First-principles data

We ran r2SCAN on B$_{\mathrm{i}}^{0}$ in VRuMo$_2$O$_{10}$ (space group P4) (28-atom simulation cell, with respect to the elemental phases) (remark: doubtful) and found that its E$_f$ is -1.41 eV. When Cs$_{\mathrm{i}}^{0}$ in CsMnO$_6$At (space group P312) (27-atom simulation cell, with respect to the elemental phases) is calculated with r2SCAN, the E$_f$ is -2.50 eV. We ran PBEsol on V$_{\mathrm{Ga}}^{0}$ in Sc$_2$NiGa (space group P4/mmm) (32-atom simulation cell, with respect to the elemental phases) and found that its E$_f$ is 1.81 eV. We ran PET-OMat-S (machine-learned potential) on a neutral Pt-on-V antisite in V2Pt3 (space group I4/mmm) (25-atom cell, Pt-rich) and found that its E$_f$ is -0.54 eV. When neutral P_i in CsTaP2O8 (space group C2/m) (relative to the pure elements, supercell of 48 atoms) is calculated with PET-OMat-S (machine-learned potential), the E$_f$ is 2.75 eV. We ran PET-OMat-S (machine-learned potential) on H$_{\mathrm{i}}^{0}$ in SrMo$_2$Si$_2$C (space group P4/mmm) (24-atom simulation cell, with respect to the elemental phases) and found that its E$_f$ is 0.09 eV. When V$_{\mathrm{Ca}}^{0}$ in SrCaZn$_2$Si$_2$ (space group P-3m1) (24-atom simulation cell, with respect to the elemental phases) is calculated with r2SCAN, the E$_f$ is 3.56 eV. We ran PBEsol on V$_{\mathrm{Nb}}^{0}$ in NbMn$_4$In (space group F-43m) (24-atom simulation cell, with respect to the elemental phases) and found that its E$_f$ is 4.21 eV. We ran r2SCAN on a neutral Sn vacancy (site 5 of 5) in Sn5Ge9Si2 (space group Cm) (48-atom cell, from the pure elements) (remark: doubtful) and found that its E$_f$ is 2.45 eV. When V$_{\mathrm{Ti}}^{0}$ (10-fold site) in Ti$_3$Co$_5$ (space group Pbam) (32-atom cell, Ti-rich growth conditions) is calculated with r2SCAN (remark: doubtful), the E$_f$ is 2.36 eV. When Si$_{\mathrm{Pt}}^{0}$ (3-fold site) in Sr$_2$Pt$_4$Si$_3$ (space group C2) (36-atom simulation cell, with respect to the elemental phases) is calculated with PBEsol, the E$_f$ is 1.13 eV. We ran PBEsol on V$_{\mathrm{In}}^{0}$ in ErAu$_2$In (space group Fm-3m) (32-atom simulation cell, with respect to the elemental phases) and found that its E$_f$ is 1.87 eV. We ran optB88-vdW on B$_{\mathrm{i}}^{0}$ in ScPd$_{14}$Zn (space group P4/mmm) (32-atom simulation cell, with respect to the elemental phases) (remark: doubtful: it includes the strain energy of another functional's geometry) and found that its E$_f$ is -0.62 eV. We ran OFR2 on a neutral Ru vacancy (site 2 of 2) in PbSnRu2O6 (space group R3) (30-atom cell, from the pure elements) (remark: doubtful: it includes the strain energy of another functional's geometry) and found that its E$_f$ is -0.50 eV. When Ir$_{\mathrm{i}}^{0}$ in Y$_4$Ir$_4$Ga (space group C2/m) (27-atom simulation cell, with respect to the elemental phases) is calculated with SevenNet-l3i5 (machine-learned potential), the E$_f$ is 1.41 eV. We ran HSE06 on V$_{\mathrm{Te}}^{0}$ (site 7 of 7) in Cd$_6$ZnTe$_7$ (space group R3m) (42-atom simulation cell, with respect to the elemental phases) and found that its E$_f$ is 2.97 eV. When a neutral Sc-on-La antisite in Mg6LaSc (space group P4/mmm) (32-atom cell, from the pure elements) is calculated with PBEsol, the E$_f$ is 0.39 eV. When V$_{\mathrm{As}}^{0}$ (site 2 of 4) in Ga$_4$AlAs$_4$Sb (space group R3m) (30-atom simulation cell, with respect to the elemental phases) is calculated with PET-OMAD-S (machine-learned potential), the E$_f$ is 3.45 eV. When V$_{\mathrm{O}}^{0}$ (site 2 of 6) in CdZnSiO$_4$ (space group Cm) (28-atom simulation cell, with respect to the elemental phases) is calculated with r2SCAN (remark: doubtful: a reported test of magnetic order or of stability may not show what is said of it), the E$_f$ is 4.86 eV. We ran BLYP on Nb$_{\mathrm{Hf}}^{0}$ in AlHfNbO$_6$ (space group P4$_2$nm) (36-atom simulation cell, with respect to the elemental phases) (remark: doubtful: it includes the strain energy of another functional's geometry) and found that its E$_f$ is 2.69 eV. We ran r2SCAN on V$_{\mathrm{Mg}}^{0}$ (8-fold site) in Mg$_3$Pd$_4$Sb (space group R-3m) (32-atom simulation cell, with respect to the elemental phases) and found that its E$_f$ is 2.47 eV. When V$_{\mathrm{Ti}}^{0}$ (site 3 of 3) in NaTi$_5$Se$_8$ (space group C2/m) (28-atom simulation cell, with respect to the elemental phases) is calculated with r2SCAN+SOC (remark: doubtful: it includes the strain energy of another functional's geometry), the E$_f$ is 2.30 eV. We ran GAM on V$_{\mathrm{Au}}^{0}$ in Co$_2$AuS$_4$ (space group I4$_1$/amd) (28-atom simulation cell, with respect to the elemental phases) (remark: doubtful: it includes the strain energy of another functional's geometry) and found that its E$_f$ is 0.24 eV. We ran HSE06 on V$_{\mathrm{Au}}^{0}$ (site 2 of 3) in Zr$_4$Au$_3$In (space group P4/mmm) (32-atom simulation cell, with respect to the elemental phases) (remark: doubtful: it includes the strain energy of another functional's geometry) and found that its E$_f$ is 2.75 eV.